Computed values

Ga2AlAs3 (space group P3m1, No. 156); MACE-MPA-0 (machine-learned potential) (remark: without LO-TO splitting); top optical phonon 332 cm⁻¹
CaZn4O5 (space group I4/mmm, No. 139); MACE-MPA-0 (machine-learned potential) (remark: without LO-TO splitting); top optical phonon 534 cm⁻¹
Ti3TaIn2 (space group P4/mmm), at 5 GPa; PBEsol (remark: without LO-TO splitting); top optical phonon 262 cm⁻¹
HgSc2Se2Te2 (space group C2), -1.5% biaxial strain in the (001) plane; PBEsol (remark: without LO-TO splitting); top optical phonon 283 cm⁻¹
InGa2AlAs4 (space group I-4, No. 82); HSE06 (remark: without LO-TO splitting); top optical phonon 347 cm⁻¹
SrMgS2O8 (space group R-3, No. 148), (0001)-plane biaxial strain: +1.5%; r²SCAN (remark: without LO-TO splitting); top optical phonon 1175 cm⁻¹
TaRuCoMg (space group F-43m, No. 216); PET-OMat-S (machine-learned potential) (remark: without LO-TO splitting); top optical phonon 330 cm⁻¹
Ba3In2O6 (space group I4/mmm), -1% uniaxial strain along [110]; r²SCAN (remark: without LO-TO splitting); top optical phonon 565 cm⁻¹
In4BAs3Sb2 (space group Cm); r²SCAN (remark: without LO-TO splitting); top optical phonon 562 cm⁻¹
CaNiZnAl2 (space group I4mm), on the lattice of SrNiZnAl2; PBEsol (remark: without LO-TO splitting); top optical phonon 296 cm⁻¹
HfSnS4 (space group P3m1, No. 156), uniaxial strain ε = +3% along [1-100]; PET-OMat-S+D3(BJ) (machine-learned potential) (remark: without LO-TO splitting); top optical phonon 348 cm⁻¹
Cd3ZnSeTe3 (space group R3m, No. 160), (10-10)-plane biaxial strain: -2.25%; SevenNet-0 (machine-learned potential) (remark: without LO-TO splitting); top optical phonon 194 cm⁻¹